Calculated properties

crystal  symmetry  system  method  remark  result
cubic BN  -  Mg_B-C_B pair, charge +1, spin 1/2, about Cs symmetry, nucleus: B with 4 N at 1.53 to 1.57 Å, 1.53 Å from the atom with the most spin, mean of 2 alike  DFT-HSE06  -  ¹¹B quadrupolar coupling constant CQ 0.41 MHz; EFG asymmetry parameter η 0.50; net spin within the atom's Voronoi cell -0.004 electrons; Ns↑ − Ns↓ in the atom's PAW sphere -0.004 electrons; p-projected spin magnetization within the atom's PAW sphere -0.007 electrons
MgO  No. 225  B_Mg-Al_Mg pair, charge +1, spin 1/2, about Cs symmetry, nucleus: B with 3 O at 1.53 Å and 3 Mg at 2.53 Å, part of the defect and with the most spin  r²SCAN on HSE06 geometries  -  ¹¹B quadrupolar coupling constant CQ -1.55 MHz; net spin within the atom's Voronoi cell 0.658 electrons
wurtzite AlN  -  B_Al-B_Al pair, charge +1, spin 1/2, about C1 symmetry, nucleus: B with 4 N at 1.60 to 1.66 Å, part of the defect, 1.6 Å from the atom with the most spin  DFT-HSE06  -  ¹¹B quadrupolar coupling constant CQ -0.25 MHz; EFG asymmetry parameter η 0.89; net spin within the atom's Voronoi cell -0.012 electrons; Ns↑ − Ns↓ in the atom's PAW sphere -0.005 electrons; p-projected spin magnetization within the atom's PAW sphere -0.015 electrons
zinc-blende SiGe  -  F_i-B_Si pair, an ordered alloy, charge -1, spin 1/2, about C3v symmetry, nucleus: B with 1 F at 1.43 Å and 3 Ge at 2.14 Å, part of the defect, 3.63 Å from the atom with the most spin  DFT-HSE06  this charge is never the stable one; probably depends on the cell's size  ¹¹B quadrupolar coupling constant CQ 0.94 MHz; EFG asymmetry parameter η 0.00; net spin within the atom's Voronoi cell 0.008 electrons; Ns↑ − Ns↓ in the atom's PAW sphere 0.001 electrons; p-projected spin magnetization within the atom's PAW sphere 0.005 electrons